Simulation summary

the rhombohedral ordered PbS0.8Se0.2 (11-20) surface in R-3m, no. 166 (thickness t = 6.3 Å) was studied in PBEsol, where its surface energy σ equals 0.62 J m-2. the monoclinic AuRbI3 (100) surface in C2/m, no. 12 (thickness t = 17.6 Å) was studied in r2SCAN, where its surface energy σ equals 0.13 J m-2. the orthorhombic ordered Hf0.5Ti0.5Ge (010) surface in Amm2, no. 38 (thickness t = 5.7 Å) was studied in vdW-DF2 (remark: doubtful: it includes the strain energy of another functional's geometry), where its surface energy σ equals 1.13 J m-2. the Ir (001) surface (thickness t = 5.8 Å) was studied in PET-MAD-S 1.6 (machine-learned potential), where its surface energy σ equals 3.00 J m-2. the hexagonal Fe3Ge2 (11-20) surface in P-6m2, no. 187 (thickness t = 3.9 Å) was studied in LDA (remark: doubtful: it includes the strain energy of another functional's geometry), where its surface energy σ equals 1.83 J m-2. the rhombohedral Ge3C (11-20) surface in R3m, no. 160 (thickness t = 5.5 Å) was studied in PBE, where its surface energy σ equals 0.64 J m-2. Within PBEsol, the trigonal MgGeN2 (11-20) surface in P3m1, no. 156 (thickness t = 6.4 Å) is found to have a surface energy σ of 1.21 J m-2. the monoclinic MoGeSi (010) surface in P21/m, no. 11 (thickness t = 5.1 Å) was studied in PET-OMat-S (machine-learned potential), where its surface energy σ equals 1.85 J m-2. the orthorhombic AlNi2As (010) surface in Pmc21, no. 26 (thickness t = 16.7 Å) was studied in MACE-MPA-0 (machine-learned potential), where its surface energy σ equals 0.88 J m-2. the rhombohedral In2O3 (0001) surface (thickness t = 4.9 Å) was studied in CHGNet 0.3.0 (machine-learned potential), where its surface energy σ equals 0.76 J m-2. Within PET-MAD-S 1.6+D3(BJ) (machine-learned potential), the tetragonal Al2GaP3 (100) surface in I-4m2, no. 119 (thickness t = 5.8 Å) is found to have a surface energy σ of 1.17 J m-2. Within LDA, the orthorhombic CsI3 (001) surface in Pnma, no. 62 (thickness t = 5.0 Å) (remark: doubtful: it includes the strain energy of another functional's geometry) is found to have a surface energy σ of 0.14 J m-2.